When Co$_3$Ir [Pmm2] is calculated with DFT (r2SCAN), the magnetisation is 1.50 T and the spin polarisation at Fermi level is -36 %.